| Crystal | Symmetry | System | Method | Remark | Result |
|---|---|---|---|---|---|
| α-Al2O3 | R-3c | Mn on Al's site, charge +1, spin 3/2, about C3 symmetry, nucleus: Al with 6 O at 1.84 to 2.02 Å, 3.57 Å from the atom with the most spin, mean of 3 alike | HSE06 hybrid DFT | the isotropic part lacks core polarization | principal ²⁷Al hyperfine value (smallest in size) 0.95 MHz; principal ²⁷Al hyperfine value (middle in size) 1.00 MHz; principal ²⁷Al hyperfine value (largest in size) 2.64 MHz |
| silicon carbodiimide nitride (Si₂CN₄) | Aea2, no. 41 | Nb-for-C substitution (NbC) | HSE06 hybrid DFT | a further charge may be stable; this method missed its lab check | highest stable charge 2 e |